compound & symmetry & functional & result \\
\hline
PdSTe & P3m1 & r2SCAN+rVV10 & plasma frequency 4.40 eV; rms Fermi velocity 6.20 ×10⁵ m/s; resistivity times mean free path 16.7 ×10⁻¹⁶ Ω m²; lowest plasma frequency 4.07 eV; highest plasma frequency 4.55 eV; resistivity times mean free path along best axis 16.0 ×10⁻¹⁶ Ω m² \\
CNi$_{2}$RhZn & P4/mmm & r2SCAN & mean Bader basin volume (Ni) 10.8 Å³; mean Bader basin volume (Rh) 15.0 Å³; mean Bader basin volume (Zn) 11.9 Å³; mean Bader basin volume (C) 7.5 Å³ \\
Sc3Au2 & P4/mbm & r2SCAN & net magnetic moment 0.00 μB/atom \\
H$_{4}$KLiZn & P6$_{3}$ & r2SCAN & nearest neighbours (Zn–H) 1.63 Å; nearest neighbours (Li–H) 1.83 Å; nearest neighbours (K–H) 2.80 Å \\